First-principles data

Li substituting for Hg (site 6 of 7) in Hg7Se3Te4 (Cm) (1 in 21) was studied in HSE, where its calculated gap between filled and empty levels equals 0.000 eV.
A Pb(In) center (5-fold site) in rhombohedral magnesium indium oxide Mg3In2O6 (No. 160) (1 in every 6 substituted) was studied in HSE, where its calculated gap between filled and empty levels equals 0.000 eV.
A Va(As)^0 center (site 4 of 4) in rhombohedral Al7P3As4 (No. 160) (42-atom supercell) was studied in r²SCAN, where its calculated gap between filled and empty levels equals 0.000 eV.
Within B3PW91, a Sb(S) center (3-fold site) in tetragonal aluminium sulfide (Al2S3) (No. 109) (1 in every 24 substituted) is found to have a calculated gap between filled and empty levels of 1.583 eV, a net spin moment of the cell of 1 μB and a largest spin moment on one atom of 0.450 μB.
A Pb(i)^0 center in monoclinic lead tin telluride PbSn4Te5 (No. 12) (30-atom supercell) was studied in DFT-LDA, where its calculated gap between filled and empty levels equals 0.000 eV.
Within r²SCAN, Pd substituting for Al in Ti4AlN3 (P63/mmc) (25% Pd) is found to have a calculated gap between filled and empty levels of 0.000 eV.
monoclinic In5P2AsSb2 (No. 8) was studied in BEEF-vdW, where its calculated gap between filled and empty levels equals 0.000 eV.
Within HISS, Bi substituting for W (site 1 of 4) in W2Se3Te (Pmm2) (1 in 8) is found to have a calculated gap between filled and empty levels of 0.000 eV, a net spin moment of the cell of 1 μB and a largest spin moment on one atom of 0.540 μB.
Within DSH, a neutral Al vacancy (site 2 of 2) in BaAl4O7 (C2/c) (48-atom cell) is found to have a calculated gap between filled and empty levels of 5.276 eV, a net spin moment of the cell of 3 μB and a largest spin moment on one atom of 0.815 μB.
Within MGGAC, an As(Sn) center in 4H-tin disulfide (1 in every 8 substituted) is found to have a calculated gap between filled and empty levels of 0.000 eV.
Within DFT-LDA, a Va(N)^0 center (next to 4 Ge) in rhombohedral HfGe5N8 (No. 166) (28-atom supercell) is found to have a calculated gap between filled and empty levels of 0.000 eV.
Within DFT-LDA, monoclinic InGa5N2As4 (No. 6) is found to have a calculated gap between filled and empty levels of 0.000 eV.
Bi substituting for Sn in HfSnO4 (Cmmm) (1 in 8) was studied in DD-RSH-CAM, where its calculated gap between filled and empty levels equals 1.862 eV, its net spin moment of the cell equals 1 μB and its largest spin moment on one atom equals 0.185 μB.
Within HSE, Se substituting for Br (23-fold site) in Sr7H12Br2 (P-6) (1 in 4) is found to have a calculated gap between filled and empty levels of 0.000 eV.
N substituting for O in La2OS2 (Ibam) (1 in 6) was studied in HSE, where its calculated gap between filled and empty levels equals 1.081 eV, its net spin moment of the cell equals 1 μB and its largest spin moment on one atom equals 0.669 μB.
Within mBEEF, a Va(Si)^0 center in monoclinic niobium ruthenium silicide Nb2RuSi2 (No. 12) (30-atom supercell) is found to have a calculated gap between filled and empty levels of 0.000 eV.
Within DFT-LDA, a Ni(Sc) center (site 2 of 2) in orthorhombic scandium(III) sulfide (Sc2S3) (No. 70) (1 in every 16 substituted) is found to have a calculated gap between filled and empty levels of 0.066 eV.
An In(Hg) center (next to 3 S and 1 Se) in monoclinic Hg3S2Se (No. 8) (1 in every 18 substituted) was studied in HSE, where its calculated gap between filled and empty levels equals 0.000 eV.
Within HSE, monoclinic hafnium vanadium oxide HfVO4 (No. 12) is found to have a calculated gap between filled and empty levels of 3.075 eV and a largest spin moment on one atom of 0.793 μB.
monoclinic Hg4Zn2Se3Te3 (No. 6) was studied in HSE, where its calculated gap between filled and empty levels equals 0.016 eV.
Within GGA-PBEsol, a Ni(Ga) center (6-fold site) in beta-gallium(III) oxide (No. 12) (Ni doping level: 25%) (remark: doubtful: the cells may differ in a second way, such as a distortion that only some of them made, so their differences needn't come from the stated change) is found to have a calculated gap between filled and empty levels of 0.000 eV.
Within r2SCAN+rVV10+SOC, a Ge(C) center in rhombohedral graphite (carbon) (No. 166) (1 in every 64 substituted) is found to have a calculated gap between filled and empty levels of 0.000 eV.
A Cr(Cu) center in monoclinic H2CuSe2O6 (No. 14) (1 in every 4 substituted) was studied in GGA-PBEsol (remark: not the ground state), where its calculated gap between filled and empty levels equals 0.000 eV.
An Al(Ti) center in tetragonal titanium disulfide (TiS2) (No. 141) (1 in every 8 substituted) was studied in GGA-PBEsol, where its calculated gap between filled and empty levels equals 0.000 eV.